Formula, Symmetry, Method, Remark, Electronic thermal conductivity from the Wiedemann–Franz law at room temperature [W/(m K)], B/G ratio, Speed of longitudinal sound waves [km/s], Shear wave velocity [km/s], Mean sound velocity vm [km/s], Debye temperature [K], Theoretical minimum κL [W/(m K)]
NiPd3Si4, P21/m, DFT (r2SCAN), "metallic, and in good metals electrons carry most of the heat", 44, 2.39, 6.01, 3.11, 3.49, 430, 1.2